Formula; Case; Functional; Remark; Lower limit of log_10[R_uptake(Ru(0001))/R_uptake(SiO2)] at 150 °C; Upper bound on log10 of the uptake-rate ratio, Ru(0001) to SiO2, at 150 °C
bare ruthenium(0001) versus amorphous SiO2, OH coverage 4.1 nm⁻²; "initial uptake of RuO4 after the inhibitor C6H6 (100 Pa; a full layer wherever it stays), P_prec = 10 Pa"; transition-state theory on rev-vdW-DF2//r2SCAN+rVV10 (no better than guessing on published processes); "this method missed its lab check on sticking probabilities; first steps on ideal surfaces, not a film's selectivity; one patch of a glass that a learned potential made; the limits are for a further step that takes 1 s or no time; the slab has a lower form; this approach missed its lab check on selectivity; uptake on Ru(0001) may be too high"; 12.2; 24.7